Calculated properties

HSEsol gives FeCo2Ni9 (space group No. 123) (under 2 GPa) a N(E) within ~0.4 eV of EF of 0.289 states/eV per atom, a spin polarisation of the electronic states near the Fermi level of -24.28 % and a largest on-site spin moment of 3.443 μB.
v2-sregTM predicts that Au2InPd7Sn2 (space group Cm) has a N(E) within ~0.4 eV of EF of 0.424 states/eV per atom.
HISS gives ZrPd6Ga (space group No. 38) (+1.5% (001) biaxial strain) a N(E) within ~0.4 eV of EF of 0.186 states/eV per atom.
DFT-PBEsol predicts that Ca3FeNb2O9 (space group No. 164) (under 6 GPa) (remark: doubtful: the run may have ended in a false, metastable or unconverged electronic or spin state) has a N(E) within ~0.4 eV of EF of 0.176 states/eV per atom, a spin polarisation of the electronic states near the Fermi level of -59.26 % and a largest on-site spin moment of 3.537 μB.
DFT-PBEsol predicts that C3Ge12Si (space group R3m) has a N(E) within ~0.4 eV of EF of 0.136 states/eV per atom.
vdW-DF2 gives TaMo3S8 (space group No. 44) a N(E) within ~0.4 eV of EF of 0.286 states/eV per atom.
DFT-r2SCAN gives Nb3Si5C8 (space group No. 156) (-1.2% axial strain in the [1-100] direction) a N(E) within ~0.4 eV of EF of 0.335 states/eV per atom, a total energy per atom referenced to zero strain of 1.953 meV per atom and a uniaxial normal stress (compression negative) of -4.368 GPa.
BEEF-vdW gives Ti2Co3Ge (space group P63/mmc) (on the lattice of Hf2Co3Ge) a N(E) within ~0.4 eV of EF of 1.312 states/eV per atom.
DFT-r2SCAN predicts that La2NiAlO6 (space group No. 148) (magnetic ordering: ferromagnetic) has a N(E) within ~0.4 eV of EF of 0.208 states/eV per atom, a spin polarisation of the electronic states near the Fermi level of 99.67 % and a largest on-site spin moment of 0.996 μB.
AM05 gives Ca3SnNb2O9 (space group P-3m1) a N(E) within ~0.4 eV of EF of 0.261 states/eV per atom.
HISS gives Ru6Rh4CuNi (space group No. 156) a N(E) within ~0.4 eV of EF of 0.769 states/eV per atom.
r²SCAN-L gives SnPt3Te8 (space group No. 164) a N(E) within ~0.4 eV of EF of 0.315 states/eV per atom.
DFT-HSE06 gives SnSi7C3Ge5 (space group No. 160) (+1.5% [1-100]/[11-20] shear strain) a N(E) within ~0.4 eV of EF of 0.048 states/eV per atom, a total energy per atom referenced to zero strain of 0.793 meV per atom and a shear stress τ of 0.961 GPa.
DFT-PBEsol gives Ru2NiCuAl2 (space group P4mm) (-0.5% uniaxial strain along [100]) a N(E) within ~0.4 eV of EF of 0.851 states/eV per atom, a total energy per atom referenced to zero strain of 0.130 meV per atom and a uniaxial normal stress (compression negative) of -0.716 GPa.
TPSS gives NbGeC2 (space group No. 156) (cell parameters taken from NbSiC2) a N(E) within ~0.4 eV of EF of 0.318 states/eV per atom.
DFT-r2SCAN gives MnSn6 (space group Cmcm) (at 3 GPa) a N(E) within ~0.4 eV of EF of 0.516 states/eV per atom, a spin polarisation of the electronic states near the Fermi level of -6.34 % and a largest on-site spin moment of 3.776 μB.
AM05 gives Fe3Pd8 (space group No. 12) a N(E) within ~0.4 eV of EF of 0.851 states/eV per atom, a spin polarisation of the electronic states near the Fermi level of -40.47 % and a largest on-site spin moment of 3.218 μB.
DFT-PBEsol gives Ba3Mn2FeO9 (space group P3m1) (+1.5% biaxial strain in the (0001) plane) a N(E) within ~0.4 eV of EF of 0.428 states/eV per atom, a spin polarisation of the electronic states near the Fermi level of 31.55 %, a largest on-site spin moment of 3.151 μB, a total energy per atom referenced to zero strain of 4.962 meV per atom and a mean in-plane stress (negative in compression) of 4.557 GPa.
DFT-HSE06 predicts that Sc6CuTeSe (space group No. 174) has a N(E) within ~0.4 eV of EF of 0.702 states/eV per atom.
DFT-PBEsol predicts that IrPtNi4Al6 (space group No. 107) has a N(E) within ~0.4 eV of EF of 0.431 states/eV per atom, a Voigt–Reuss–Hill shear modulus of 63.53 GPa, a polycrystalline Young's modulus (Hill) of 171.3 GPa, an elastic constant C11 of 317.1 GPa, an elastic constant C12 of 78.14 GPa and an elastic constant C13 of 166.1 GPa.
DFT-PBEsol predicts that La6Bi3PTe2 (space group C2/m) (on the lattice of La6Bi3PSe2) has a N(E) within ~0.4 eV of EF of 0.365 states/eV per atom.
TM predicts that MgNiO2 (space group No. 123) has a N(E) within ~0.4 eV of EF of 0.099 states/eV per atom, a spin polarisation of the electronic states near the Fermi level of 7.13 % and a largest on-site spin moment of 1.664 μB.
DFT-r2SCAN predicts that ordered Mg0.5Zn0.5Pd (space group No. 123) (ordered, space group P4/mmm, 67% unlike pairs) (remark: doubtful: the k-mesh, or the interpolation on it, may be too coarse) has a N(E) within ~0.4 eV of EF of 0.265 states/eV per atom and an energy relative to the Fm-3m ordering of -7.819 meV per atom.
DFT (LDA) predicts that Ca3Hf2Se7 (space group I4/mmm) has a N(E) within ~0.4 eV of EF of 0.140 states/eV per atom.